Calculated properties

Task: estimate the r2SCAN (CP2K, on a learned potential's structure) result for the Ru (11-24) grain boundary (structure 2).
Answer: specific resistance 0.6714 fΩ m²

Task: estimate the LDA (CP2K, on a learned potential's structure) result for a Σ7 twist (111) grain boundary in Cu with its roomy atom taken out.
Answer: specific resistance 0.1587 fΩ m²

Task: estimate the LDA (SIESTA, on a learned potential's structure, single-ζ) result for a Σ11(113) GB in Cu with substitutional O at the compressed site (2× supercell).
Answer: specific resistance 0.8836 fΩ m²

Q: What does LDA (CP2K, on a learned potential's structure) give for the Ru grain boundary on (10-11) with its loosely packed Ru atom replaced by S?
A: The specific resistance is 0.648 fΩ m².

Task: estimate the r2SCAN (our DFT code, on a learned potential's structure) result for a Σ13(510) GB in W with H_i (site 1) + S_W (roomy site).
Answer: specific resistance 1.460 fΩ m²

Q: What does LDA (SIESTA, on a learned potential's structure, basis: double-ζ polarised, transmission mesh ang: 130) give for a 2-fold supercell of the (10-11) ruthenium grain boundary with oxygen occupying interstice 1?
A: The specific resistance is 0.5628 fΩ m².

Task: estimate the LDA (SIESTA, on a learned potential's structure, basis: double-ζ polarised, mesh ang: 28, reach ang: 12, transmission mesh ang: 130) result for a Σ = 5 (310) copper grain boundary with sulfur segregated to the tight substitutional site.
Answer: specific resistance 0.7689 fΩ m²

Q: What does r2SCAN (our DFT code, on a learned potential's structure) give for a Σ3(111) grain boundary in Mo with O in hole 1?
A: The specific resistance is 0.9059 fΩ m².

Q: What does LDA (SIESTA, on a learned potential's structure, single-ζ) give for a (20-21) grain boundary in Ru with C in hole 1?
A: The specific resistance is 0.5137 fΩ m².

Task: estimate the LDA (CP2K, on a learned potential's structure) result for a Σ3(112) grain boundary in W with P at interstitial site 1 and S at both the roomy and tight substitutional sites (3-fold supercell).
Answer: specific resistance 1.639 fΩ m²

Q: What does LDA (CP2K, on a learned potential's structure) give for a Σ17(410) Mo GB (variant 2) with C_i in voids 1 and 2 plus O_Mo at the site of small atomic volume?
A: The specific resistance is 1.126 fΩ m².

Q: What does LDA (SIESTA, on a learned potential's structure, single-ζ) give for the S-decorated Ir Σ5(210) grain boundary (one S in void 1, one substituting for Ir at the compressed site)?
A: The specific resistance is 1.422 fΩ m².

Task: estimate the LDA (CP2K, on a learned potential's structure) result for a Σ = 3 (112) boundary in molybdenum with the atom at its crowded site removed.
Answer: specific resistance 0.6208 fΩ m²

Q: What does r2SCAN (CP2K, on a learned potential's structure) give for Mo Σ3(110) twist GB with S_Mo (tight site)?
A: The specific resistance is 0.9661 fΩ m².

Q: What does r2SCAN (our DFT code, on a learned potential's structure) give for Ru (10-13) GB with C_i (site 1) + O_Ru (tight site)?
A: The specific resistance is 0.6127 fΩ m².

Task: estimate the LDA (CP2K, unrelaxed, minimal basis) result for a Σ11(113) iridium grain boundary containing interstitial nitrogen at position 1 in a 2-fold supercell.
Answer: specific resistance 0.2456 fΩ m²

Q: What does LDA (SIESTA, on a learned potential's structure, single-ζ) give for the Mo Σ7(123) GB with interstitial C at site 1?
A: The specific resistance is 0.79 fΩ m².

Q: What does LDA (CP2K, on a learned potential's structure) give for a Σ13(320) grain boundary in Ir with its tight atom taken out?
A: The specific resistance is 0.8019 fΩ m².

Q: What does LDA (SIESTA, unrelaxed, basis: double-ζ polarised) give for the Rh Σ7(123) grain boundary?
A: The specific resistance is 0.4946 fΩ m².

Q: What does r2SCAN (our DFT code, on a learned potential's structure, lead ang: 30, transmission mesh ang: 130) give for a Σ17(410) tungsten grain boundary with boron segregated to interstitial site 1?
A: The specific resistance is 1.056 fΩ m².

Q: What does r2SCAN (our DFT code, on a learned potential's structure) give for a Σ13(510) grain boundary in W with H in hole 1 and F for its roomy atom?
A: The specific resistance is 2.274 fΩ m².

Task: estimate the r2SCAN (CP2K, on a learned potential's structure) result for a Σ3(111) grain boundary in Cu with H in hole 1 and its roomy atom taken out, in a 2-fold cell.
Answer: specific resistance 0.6145 fΩ m²

Q: What does r2SCAN (CP2K, on a learned potential's structure, mesh ang: 28, transmission mesh ang: 130) give for the Σ3(112) GB of Mo with O_i at site 1 and S_Mo at the tight site?
A: The specific resistance is 1.637 fΩ m².

Task: estimate the LDA (SIESTA, on a learned potential's structure, single-ζ) result for the (10-14) ruthenium grain boundary containing a substitutional fluorine impurity at its compact site.
Answer: specific resistance 0.7105 fΩ m²